Simulation summary

formula & symmetry & system & functional & remark & result \\
\hline
orthorhombic Hf0.5Zr0.5O2(100) on amorphous SiO2 & - & O atom (bonded to 1 Si at 1.62 Å, 1 Zr at 2.17 Å and 1 Hf at 2.45 Å; 2.9 Å from the defect's centre; 0.2 Å into the amorphous SiO2 from the interface) at an O vacancy with added Cl (charge +1; 0.6 Å into the orthorhombic Hf0.5Zr0.5O2 from the interface) in a stack & HSE06 hybrid DFT & one small model of the interface; the alloy is an ordered stand-in & ground-state IAO charge of O -0.87 e \\
clean GaP(110) & - & neutral As atom on P's site, 1.25 nm² cell & rev-vdW-DF2//r²SCAN+rVV10 & r2SCAN+rVV10 missed its lab check & ΔE_seg from layer 6 to the surface layer, negative when the atom prefers the surface layer -0.31 eV; subsurface segregation energy from layer 6 to layer 2, negative if favored -0.03 eV; E_seg(6→3), negative = favourable -0.04 eV; segregation energy from layer 6 to layer 4, negative if favorable 0.00 eV \\
O diffusion along the Σ9 (221)[1-10] symmetric tilt grain boundary in bcc W & - & - & DFT (PBEsol) & the same calculation in r2SCAN missed its lab check & energy of substitutional O above the most favourable O configuration there 0.75 eV; energy of O in the interstitial position above its ground-state configuration there 0.00 eV \\
surface reaction CH(a) → C(a) + H(a) on the Ir(100) facet & - & - & RPBE//rev-vdW-DF2 & - & energy barrier for the surface reaction from the adsorbed initial state 1.08 eV \\
the reaction Al(CH3)2* + ZrCl4* → Al(CH3)2Cl* + ZrCl3* on Al-terminated D023-ZrAl3(110) & - & - & harmonic transition-state theory on r²SCAN+rVV10//rev-vdW-DF2 & the same calculation in rev-vdW-DF2 missed its lab check on barriers & log10 k_fwd (s⁻¹ per site, unit coverages) at 200 °C 2.6; log10 k_fwd (s⁻¹ per site, unit coverages) at 300 °C 4.3; log10 k_fwd (s⁻¹ per site, unit coverages) at 400 °C 5.6; log10 of the backward rate constant in site⁻¹ s⁻¹ at 300 °C and unit coverages 8.5 \\
amorphous multicomponent oxide with In, Ga and Zn cations in a mole ratio of 2:1:3 & - & Zn atom (with a share of the trapped electrons; neighbours O at 1.95, 2.02 and 2.03 Å; nearest metal Ga at 2.53 Å; 1.72 Å from the defect) at an O vacancy (charge 0; the missing O was bonded to 1 Ga and 3 Zn; nearest metals Ga at 1.6 Å, Zn at 1.7 Å, Zn at 1.9 Å, Zn at 2.4 Å and Zn at 3.4 Å) & r2SCAN meta-GGA & not checked against measurements; a learned potential made the glass; with the core hole its sign may differ & Zn 1s binding energy shift in the initial-state approximation, relative to the Zn mean in the pristine film 0.69 eV; initial-state Zn 1s core-level binding energy shift relative to the same atom in the defect-free structure 1.03 eV \\
amorphous In-Ga-Zn oxide (In:Ga:Zn = 1:3:2) & - & Zn atom (bonded to 5 O; 3.90 Å from the defect) at an O vacancy with one H 3.6 Å away (charge -1; as H on metal; the missing O was bonded to 1 Ga and 3 Zn; the metals nearest to the vacant site are Zn at 1.2 Å, Ga at 1.6 Å, Zn at 2.4 Å, Ga at 3.0 Å and Ga at 3.5 Å) & r2SCAN meta-GGA & such values missed their lab check; a learned potential made the glass; metals trap two of the electrons, and in HSE06 such forms are almost never as stable as charge +1 & electric quadrupole interaction constant C_Q(⁶⁷Zn) 28.2 MHz; ηQ 0.56 \\
the reaction Ti(N(CH3)2)2Cl2* → Ti(N(CH3)2)Cl2* + N(CH3)2* on Si-terminated C54-TiSi2(111) precovered with 5.1 I per nm² & - & 1.36 nm² cell & rev-vdW-DF2 & this method missed its lab check on clean surfaces' barriers; the surface itself rearranges; only an estimate, as no saddle converged & energy barrier for the surface reaction from the adsorbed initial state 0.86 eV \\
short-circuited VN(001)/KNbO3(001)/VN(001) heterostructure with KNbO3 in the tetragonal P4mm phase & - & 16 cation planes thick, ending in NbO2 below and KO above, rock-salt VN strained to fit the film, started as one domain, polarized toward the top interface, polarity named as it started, planes counted from the interface that the polarization points away from & r²SCAN+rVV10 & not checked against measurements; the film split into two opposed domains, so its polarization and field are only means & polar cation–anion offset (out of plane, cation plane no. 7) 0.06 angstrom; polar cation–anion offset (out of plane, cation plane no. 8) 0.01 angstrom; polar cation–anion offset (out of plane, cation plane no. 9) -0.04 angstrom; polar cation–anion offset (out of plane, cation plane no. 10) -0.05 angstrom; polar cation–anion offset (out of plane, cation plane no. 11) -0.12 angstrom; polar cation–anion offset (out of plane, cation plane no. 12) -0.10 angstrom \\
(V_O + N) near the interface of cation-terminated In0.5Ga0.5As(001) with overlying Al2O3 & - & 0.1 Å into the In0.5Ga0.5As from interface 1, the upper cation-terminated (001) face of In0.5Ga0.5As against Al2O3 & HISS & one site in one model; includes a wider rearrangement of the stack; not checked against measurements & ΔE(passivation) with N2 molecules as the source or sink of atoms, for εF at midgap in In0.5Ga0.5As (negative values exothermic) 0.90 eV; passivation ΔE (exothermic negative) for reaction with NH3 giving off 3/2 H2, Fermi level at gap center of In0.5Ga0.5As 2.13 eV \\
monoclinic zirconium oxide & No. 14 & O–Si complex (O_i–Si_Zr), charge +1, at a 3-fold site of O, C1 symmetry, local vibrational mode: the only one, mainly a stretch of O-O & r2SCAN meta-GGA & its lab check passed, but had no case like this & harmonic vibrational frequency 1068 cm⁻¹; harmonic wavenumber after ¹⁶O → ¹⁸O isotopic substitution of the defect's oxygen 1039 cm⁻¹; harmonic LVM frequency (¹⁸O instead of ¹⁶O on one atom 1.35 Å away from the defect oxygen) 1039 cm⁻¹ \\
amorphous multicomponent oxide with In, Ga and Zn cations in a mole ratio of 1:1:2 & - & O atom (bonded to 1 Ga and 3 Zn; 3.53 Å from the defect) at interstitial H (charge +1; as a hydroxyl; nearest metals Ga at 2.5 Å, In at 2.6 Å, In at 2.7 Å, Ga at 2.9 Å and Zn at 3.0 Å) & HSE06 on r²SCAN geometries & such values missed their lab check; a learned potential made the glass; the sign means little, as η is near 1 & C_Q(¹⁷O) -3.63 MHz \\
amorphous InGaZnO4 of low density (4.75 g/cm³) & - & O atom (bonded to 1 In, 1 Ga and 1 Zn; 3.77 Å from the defect) at an O vacancy holding one H (charge -1; as H on metal; the missing O was bonded to 3 In; nearest metals In at 1.7 Å, In at 1.7 Å, In at 2.2 Å, Zn at 3.1 Å and Zn at 3.3 Å) & HSE06 on r²SCAN geometries & such values missed their lab check; a learned potential made the glass; it may ionize in a larger cell; metals trap two of the electrons, and in HSE06 such forms are almost never as stable as charge +1 & C_Q(¹⁷O) 6.15 MHz \\
gaseous CoH2 & - & name: cobalt dihydride & binary-encounter-Bethe (BEB) theory on Hartree-Fock orbitals with an ωB97M-V threshold & not checked against measurements; its ionization threshold is unsure & 12 eV total electron ionisation (EI) cross-section 0.355 Å² \\
CH3CH2I* → C2H5* + I* on Ru(0001) with 1.9 nm⁻² of preadsorbed 1,3-cyclohexadiene & - & 1.59 nm² cell, chd: 1,3-cyclohexadiene & RPBE//rev-vdW-DF2 & the clean surface's cell may differ in width; further bonds break past the saddle & ΔETS relative to the clean surface (gas-phase reference for both) 0.46 eV \\
anatase TiO2 & I41/amd & N on O's site, net spin 0 μB at charge +7 and 1 μB at charge +6 & HISS + one-dimensional multiphonon theory with HSE06 coupling & it has rearranged away from the named sites; the same atoms are lower as another defect; one charge is never the lowest (negative U); an unsure charge correction; other routes probably dominate; such values missed their lab check badly, and real capture can be far faster & direct multiphonon electron capture cross-section at room temperature, charge state +7 3.3e-15 cm² \\
HfF4 (100) & - & ligand transfer F* + AlCl2(CH3) → Cl* + AlFCl(CH3), which hands Cl to a top Hf atom (originally bonded to 6 F), 1.52 nm² cell & ωB97M-V//r²SCAN+rVV10 & r2SCAN+rVV10 missed its lab check on barriers & activation barrier relative to the initial state 0.08 eV; energy of the transition state relative to the isolated reactants -1.46 eV; reverse activation barrier relative to the adsorbed products 0.58 eV; maximum energy climb along the path through desorption, from any state to a later one 2.03 eV \\
monoclinic hafnium dioxide & No. 14 & Zr–Nb complex (ZrHf–NbHf), charge -1, spin 1, about C1 symmetry, nucleus: O with 3 Hf at 2.13 to 2.21 Å and 1 Nb at 2.22 Å, 2.22 Å from the atom with the most spin & PBEsol on HSE06 geometries & - & ¹⁷O isotropic hyperfine coupling constant 2.14 MHz; A_dip(¹⁷O) (A∥ = A_iso + 2A_dip) -1.84 MHz; nuclear quadrupole coupling constant of ¹⁷O -0.82 MHz; local spin population from Voronoi analysis 0.067 electrons \\
clean Si0.5Ge0.5(001) with the 2×1 reconstruction & - & gain peak (mostly the scissor of BH2 bonded to Si) in the infrared difference spectrum (after less before, reacting groups only, field normal to the surface, 20 cm-1 line width) of the step BH3(g) → BH2* + H* (at the two atoms of one dimer (bare Si and bare Si)), 2.5 nm² cell & r²SCAN+rVV10 & the product may have lower forms & harmonic frequency 1099 cm⁻¹ \\
amorphous-phase TiSi2O6 & - & one HCl molecule, at one cell's bottleneck, in a ring of 1 Ti, 7 Si and 8 O atoms, centred 1.76 Å from the nearest atom of the undisturbed glass, closest contact H to O 1.69 Å & r²SCAN on r²SCAN+rVV10 geometries & not checked against measurements; a learned potential made the glass; bonds of the glass change; for the intact gas, which may also react with the glass; counted from a lower form of the glass & ETS − E_gas for permeation (TS: highest point of the easiest path through the glass, gas: free-gas reference state) 2.58 eV; ETS − E_min for diffusion (TS: highest point of the easiest path through the glass, min: lowest-energy site) 2.56 eV \\
H/β-Si3N4(0001) (reconstructed, no other adsorbates, H coverage 18.7 nm⁻²) & - & reaction H(g) → H(surface), 1.50 nm² cell & rev-vdW-DF2//r²SCAN+rVV10 & not checked against measurements; a rebuilt layer, which a real surface needn't reach; its edge-sharing tetrahedra may be unusually reactive & average ΔE of reaction over the coverage range from zero to the present coverage -3.10 eV \\
OH-terminated β-Ga2O3(010) with 5.8 terminal and 5.8 bridging hydroxyls per nm² & - & O atom (in HO2; bonded to H and O) of the adsorbed product of the step OH* + H2O2 → OOH* + H2O, coverage 0.73 per nm² & r²SCAN on r²SCAN+rVV10 geometries & the product may have lower forms & ground-state q_Bader(O) -0.67 e \\
silicon & - & Cr–Ga complex (Cr_i–Ga_Si), charge +1, spin 2, about Cs symmetry, nucleus: Si with 4 Si at 2.33 to 2.36 Å, 4.88 Å from the atom with the most spin & HSE06 hybrid DFT & the isotropic part lacks core polarization & smallest-magnitude principal value of the ²⁹Si hyperfine tensor -5.73 MHz; ²⁹Si principal hyperfine coupling constant (intermediate in magnitude) -5.73 MHz; largest-magnitude principal value of the ²⁹Si hyperfine tensor -7.80 MHz \\
interstitial H in amorphous In-Al-Zn-O with an In:Al:Zn atomic ratio of 3:1:2 & - & charge -1, with H bonded to In at 1.80 Å, In at 2.13 Å, and 2.46 Å from the nearest O & r2SCAN meta-GGA & a learned potential made the glass; this method's wavenumbers just missed their lab check & highest harmonic vibrational frequency of H 1490 cm⁻¹; QTAIM charge of H -0.43 e \\